Calculated properties

With DFT-r2SCAN, we obtain for an In atom (bonded to 5 O; 3.67 Å from the defect) at interstitial H (charge +1; as a hydroxyl; nearest metals Zn at 2.4 Å, In at 2.6 Å, Zn at 2.8 Å, Ga at 3.2 Å and Ga at 3.4 Å) in amorphous oxide with a metal composition of In:Ga:Zn = 3:2:1 (remark: such values missed their lab check, which had only other elements; a learned potential made the glass) a quadrupole coupling constant C_Q of ¹¹⁵In of 153 MHz and an EFG asymmetry parameter η of 0.10.
With HSE06 on r²SCAN geometries, we obtain for an In atom (with a share of the trapped electrons; neighbours O at 2.15, 2.17, 2.18 and 2.23 Å; nearest metal In at 2.96 Å; 3.28 Å from the defect) at interstitial H (charge -1; as a hydroxyl; nearest metals Ga at 2.4 Å, In at 2.5 Å, In at 2.6 Å, Ga at 3.1 Å and In at 3.2 Å) in In-Ga-O in the amorphous phase (In:Ga at. ratio 1:1) (remark: such values missed their lab check, which had only other elements; a learned potential made the glass; metals trap two of the electrons, and in HSE06 such forms are almost never as stable as charge +1; includes a lasting rearrangement of the glass) a quadrupole coupling constant C_Q of ¹¹⁵In of 193 MHz and an EFG asymmetry parameter η of 0.27.